Computed values

| Formula | Symmetry | System | Method | Remark | Result |
|---|---|---|---|---|---|
| LaRu2Si2N | I4/mmm | - | PET-OMat-S (machine-learned potential) | - | formation energy -0.94 eV per atom |
| RhFeSrAs₂ (100) surface | I-4m2 | 6.0 Å thick | r²SCAN+rVV10 | doubtful: it includes the strain energy of another functional's geometry | surface energy 1.12 J/m² |
| Sn₂AgSe₃ | Immm | - | GGA-PBEsol | - | formation energy -0.34 eV per atom |
| ZnMn₂C (10-10) surface | P6₃/mmc | 4.9 Å thick | HSE | - | computed band gap 0.00 eV |
| MoO₂Cl₂ | - | substitutional N impurity at the O site (NO) (site 2 of 2) in a sheet, x_N = 25% | LDA | - | work function 7.80 eV |
| Y5Ni2Te | Fmmm | neutral Ni vacancy, 32-atom cell | HSE | - | density of states within about 0.4 eV of the Fermi level 0.701 states/eV per atom |
| Pb₃S₂Se (010) surface | C2/c | 12.7 Å thick | GAM | - | electron affinity 3.31 eV |
| Cu₈Ru₃ | C2/m | - | GGA-PBEsol | - | density of states within about 0.4 eV of the Fermi level 0.998 states/eV per atom |
| SnY₂Te₄ | C2/m | - | PET-MAD-S 1.6 (machine-learned potential) | - | lowest optical phonon at the zone centre (negative if imaginary) 43.75 cm⁻¹ |
| Ga6Al2N5As3 | P1 | neutral H interstitial, 32-atom cell | r²SCAN-L | - | density of states within about 0.4 eV of the Fermi level 0.106 states/eV per atom |
| triclinic CuWO4 | P-1 | - | HSE | not the ground state | magnetic moment 0.17 μB per atom |
| Ag₂SbF₈ | C2/m | - | BEEF-vdW | - | density of states within about 0.4 eV of the Fermi level 0.241 states/eV per atom |